Simulation summary

Compound  System  Functional  Remark  Result
bilayer of α-In2Se3-type Ga2S3 (fourfold side down) in AbBcA CbBaC stacking  stacking listed bottom to top, anions in uppercase  HSE06-D3(BJ) on r2SCAN+rVV10 geometries  not checked against measurements; sensitive to the layer spacing, which this method didn't relax  energy relative to AbBcA BaAcB stacking 2.03 meV per unit cell
gas-phase reaction Mg(nacnac)2 → Mg(nacnac) + nacnac  nacnac: N,N'-dimethyl-2,4-pentanediiminato  a collision-limit estimate on ωB97M-V//PBE0-D3(BJ)  not checked against measurements  upper limit of log10 k∞ (k∞ in s⁻¹) at 200 °C -30.8; upper limit of log10 k∞ (k∞ in s⁻¹) at 300 °C -21.7; upper limit of log10 k∞ (k∞ in s⁻¹) at 400 °C -15.3